Calculated properties

[vdW-DF2] Ti5ZnAl2 [No. 12]: DOS within ~0.4 eV of EF = 1.012 states/eV per atom
[LDA] Rh3Cu [No. 139]: DOS within ~0.4 eV of EF = 1.492 states/eV per atom
[PBEsol] Hf5Zr2N2 [C2/m], C substituting for N, 1 in 8: DOS within ~0.4 eV of EF = 0.870 states/eV per atom
[PBEsol] Sr6RhPt [No. 163], Al_Pt defect, 1/4 substitution: DOS within ~0.4 eV of EF = 0.695 states/eV per atom
[HSE06] Sr3Au2In7 [No. 12]: DOS within ~0.4 eV of EF = 0.358 states/eV per atom
[MS1] LaPtPdIn [No. 187]: DOS within ~0.4 eV of EF = 0.475 states/eV per atom
[r²SCAN+SOC] La2InGe2 [No. 127]: DOS within ~0.4 eV of EF = 0.434 states/eV per atom
[PBEsol] Ca3Au4Zn7 [No. 2], neutral V_Au defect (5-fold site), 28-atom simulation cell: DOS within ~0.4 eV of EF = 0.419 states/eV per atom